Calculated properties

monoclinic Sn3Zn4SeTe6 in C2/m by r2SCAN -> D_calc 6.503 g/cm³, average nearest-neighbour interatomic distance 2.817 Å, lattice parameter along the a axis 13.45 Å, cell parameter along the b axis 5.991 Å, lattice parameter c 9.328 Å, conventional unit-cell parameter β 96.31 deg